DFT results

Formula  Space group  Theory  E_form [eV/atom]  measured
trigonal Nb₃Fe₈Ga  P3m1  r²SCAN  0.0  -
hexagonal HfNiZn  P6̄2m  r²SCAN  -0.4  -
tetragonal Cu₂FeInTe₄  I4̄  r²SCAN+rVV10  -0.2  -
tetragonal Sr₂Ca₈Mg  P4/mmm  r²SCAN  0.1  -
monoclinic Na₂(H₆TeO₆)(SO₄)  Cc  r²SCAN  -1.4  -
hexagonal LaFe₆Sn₆  P6/mmm  r²SCAN  0.0  -
tetragonal Ac₂AgO₄  I4/mmm  r²SCAN  -2.7  -
monoclinic RbTi₂Cl₇  P2₁/m  r²SCAN+U+rVV10  -2.0  -
monoclinic Sr₆As₂PSe  P2₁/c  r²SCAN+rVV10  -1.4  -
monoclinic BiIrTe  P2₁/c  r²SCAN+rVV10  -0.3  -
orthorhombic Mo₃Cr  Cmmm  r²SCAN  0.1  -
cubic Ti₃IrAl₂C  Fd3̄m  r²SCAN  -0.9  -
PbHgBr4  C2/m  r²SCAN+rVV10  -0.8  -
cubic LiCaCoH₆  F4̄3m  r²SCAN  -0.5  -
monoclinic AgPbPuSe₃  P2₁/m  r²SCAN+rVV10  -1.0  -
tetragonal Sc₄AsTe₃  I4/mmm  r²SCAN  -1.4  -
orthorhombic Pd₆Cu₅P  Immm  r²SCAN  -0.2  -
orthorhombic CaNiPu₂N₄  Cmcm  r²SCAN  -1.1  -
triclinic SrCaLaSbO₆  P1̄  r²SCAN  -2.8  -
triclinic C₁₅H₂₀Cl₂SiZr  P1̄  r²SCAN+rVV10  -0.3  -
tetragonal Sc₅Pd₂Bi  I4/mcm  r²SCAN  -0.7  -
cubic TmH₂  -  r²SCAN  -0.8  formation enthalpy = -53.8 kcal/mol, or -0.778 eV/atom (from dissociation pressures)
monoclinic Mo₂Ni₃Ir₄  C2/m  r²SCAN  -0.2  -
NiIr5  Cm  r²SCAN  0.1  -
orthorhombic Y₆InS₄  Cmcm  r²SCAN  -1.8  -
monoclinic Li₂Mn(CO₃)(SO₄)  P2₁/m  r²SCAN+U  -1.9  -
PtCu2Zn4  I4/mmm  r²SCAN  -0.2  -
rhombohedral Ti₄SnS₈  R3̄m  r²SCAN  -1.4  -
Ti2Rh3Sn  P-3m1  r²SCAN  -0.7  -
NaCl-type HoN  -  r²SCAN  -2.0  formation enthalpy = -356 kJ/mol (rock salt)
KTaSBr4  C2  r²SCAN+rVV10  -1.3  -
BaCu8Mg2V6O26  Pm  r²SCAN+U  -1.9  -